Q: What does r²SCAN give for an O atom (bonded to 1 In and 2 Ga; 3.84 Å from the defect) at an O vacancy holding one H (charge +1; as H on metal; the missing O was bonded to 1 In and 3 Zn; nearest metals Zn at 1.9 Å, Zn at 1.9 Å, Zn at 2.3 Å, In at 2.4 Å and Ga at 3.6 Å) in amorphous InGaZnO4 (cooled at 270 K/ps) (remark: not checked against measurements; a learned potential made the glass; without the cell's charged background, about 0.2 eV higher per unit of positive charge; with the core hole its sign may differ)?
A: The initial-state O 1s binding-energy shift (relative to its element's mean in the defect-free film) is 0.24 eV and the initial-state O 1s binding-energy shift (relative to the same atom without the defect) is 0.09 eV.